Computed values

Task: estimate the r²SCAN+rVV10 result for the reaction O-W(NtBu)2(NMe2)* + NH2 → O-W(NtBu)2(NMeCH2)* + NH3 (hydrogen abstraction by a radical; following O-H* + W(NtBu)2(NMe2)2 → O-W(NtBu)2(NMe2)* + HNMe2; the grafted W is bonded to one O of the surface) on (101) face of α-cristobalite (SiO2) bearing 4.9 single silanols (≡Si–OH) per square nanometre (1.63 nm² cell) (remark: not checked against measurements; depends by tenths of an eV on whether the radical is hydrogen-bonded; depends on whether the radical takes a hydrogen bond).
Answer: transition-state energy above the adsorbed reactants 0.16 eV, TS energy relative to isolated reactants -0.04 eV, ΔE‡_rev (adsorbed products → TS) 0.97 eV and effective barrier with desorption included (largest climb from any state to a later one along the reaction path) 0.20 eV

Q: What does rev-vdW-DF2//r²SCAN+rVV10 give for the etch step (*N)2(*NH)SiBr + HF(g) → (*N)2SiBrF···*NH2 (HF adding across the Si-N back bond (to *NH)) on β-Si3N4(0001) with 6.0 NH2 and 6.0 NH per nm² (1.50 nm² cell) (remark: r2SCAN+rVV10 missed its lab check on barriers; a higher saddle may lie on the way)?
A: The intrinsic activation barrier (referenced to the adsorbed reactants) is 1.50 eV.

Task: estimate the HSE06-D3(BJ)//r²SCAN+rVV10 with a CCSD(T) cluster correction result for the etch step (*Ge)2(*GeI)GeI + H2O(g) + H2O(g) → (*Ge)2(*GeI)Ge(OH) + HI(g) + H2O(g) (H2O replacing I, with a second H2O as the proton's relay) on I-terminated Ge(100)-(2×1), one I per dimer atom (1.28 nm² cell) (remark: r2SCAN+rVV10 missed its lab check on barriers; the saddle covers only part of the step).
Answer: ΔE‡ relative to the adsorbed state 1.17 eV, transition state energy with respect to the separated reactants 0.65 eV, reverse barrier from an intermediate 0.59 eV and overall activation energy with desorption included, taken as the largest climb from any state to a later one 1.37 eV

Q: What does HSE06-D3(BJ)//r²SCAN+rVV10 give for the etch step (*Si)SiCl3 + Cl(g) → *Si• + SiCl4(g) (Cl• breaking the last Si-Si back bond; once the site has reacted with 2 HCl) on Si(100)-(2×1), with one H on each dimer atom (1.18 nm² cell) (remark: this method missed its lab check on barriers; a barrierless path may exist; its electronic state is in doubt; semilocal DFT tends to lower or remove radicals' barriers; the path was followed in a higher electronic state)?
A: The ΔE‡ relative to the adsorbed state is 0.48 eV and the barrier for the reverse step, starting from the adsorbed products is 2.74 eV.